With DFT (r2SCAN), we obtain for ytterbium-doped wurtzite GaN (4.17% of cation sites) (0 GPa, one Ga<sub>46</sub>Yb<sub>2</sub>N<sub>48</sub> quasirandom supercell, spatially uniform +P to −P switching through P6_3/mmc) (remark: not checked against measurements) a ferroelectric switching barrier of 460.5 meV per formula unit, an E<sub>reversed</sub> − E<sub>initial</sub> (dopants fixed in place) of 0.0 meV per formula unit and a half of the polarisation reversal 2P_s along the c-axis of 131.0 μC cm⁻².
With HSE06 on r2SCAN+rVV10 geometries, we obtain for the polar Pca2₁ phase of Hf<sub>0.5</sub>Zr<sub>0.5</sub>O<sub>2</sub> with 6.25 cat.% Gd and compensating vacancies on 1.56% of O sites ((111) film, -2% biaxial strain, Hf<sub>15</sub>Zr<sub>15</sub>Gd<sub>2</sub>O<sub>63</sub> SQS cell, homogeneous polarization switching with polar and spacer layers interchanged) (remark: not checked against measurements) a ferroelectric switching barrier of 39.7 meV per formula unit.
With DFT (PBEsol), we obtain for 12.5% Ge-substituted polar orthorhombic ZrO<sub>2</sub> (space group Pca21), clustered dopant configuration (Zr<sub>28</sub>Ge<sub>4</sub>O<sub>64</sub> cell at zero stress, most favorable ferroelectric switching path found without constraints in 32 formula units) (remark: not checked against measurements) a ferroelectric switching barrier of 7.7 meV per formula unit.
Calculations on polar orthorhombic (Pca21) Hf0.5Zr0.5O2 with Y on 3.12% of the cation sites, Gd on 3.12% of the cation sites and compensating vacancies on 1.56% of the O sites (stress-free, one quasi-random Hf15Zr15YGdO63 cell, lowest unconstrained path found for polarization reversal in 32 formula units) with r2SCAN+rVV10 (remark: not checked against measurements) yield a ferroelectric switching barrier of 42.5 meV per formula unit.
With HSE06 on r2SCAN+rVV10 geometries, we obtain for polar orthorhombic (Pca21) HfO2 ((101) film at -1% biaxial strain, uniform polarization reversal with the polar and spacer layers swapping roles) (remark: not checked against measurements; may be too low, as this method's own top may lie elsewhere) a ferroelectric switching barrier of 31.4 meV per formula unit.
With DFT (LDA), we obtain for wurtzite ZnO with Mg on 25% of the cation sites (stress-free, one quasi-random Zn36Mg12O48 cell, uniform polarization reversal through the layered hexagonal structure) (remark: not checked against measurements) a ferroelectric switching barrier of 72.1 meV per formula unit and an E<sub>reversed</sub> − E<sub>initial</sub> (dopants fixed in place) of 0.0 meV per formula unit.
Calculations on polar orthorhombic (Pca21) HfO2 with Ti on 3.12% of the cation sites (stress-free, one quasi-random Hf31TiO64 cell, uniform polarization reversal through the tetragonal structure) with DFT (r2SCAN) (remark: not checked against measurements) yield a ferroelectric switching barrier of 75.5 meV per formula unit, an E<sub>reversed</sub> − E<sub>initial</sub> (dopants fixed in place) of 0.0 meV per formula unit and a half of the polarisation reversal 2P_s along the c-axis of 51.8 μC cm⁻².
With DFT (r2SCAN), we obtain for the polar Pca2₁ phase of ZrO<sub>2</sub> with 6.25 cat.% Al and compensating vacancies on 1.56% of O sites ((111) layer, +1% biaxial strain, one quasi-random Zr<sub>30</sub>Al<sub>2</sub>O<sub>63</sub> structure, lowest polarization-inversion path found with no constraint on the path, 32 formula units) (remark: not checked against measurements) a ferroelectric switching barrier of 22.9 meV per formula unit.